| Compound | Symmetry | Method | Cell volume per atom [Å3/atom] |
|---|---|---|---|
| CaMnN3Ti | No. 9 | r²SCAN | 13 |
| AgF7Sr2 | No. 140 | r²SCAN | 15 |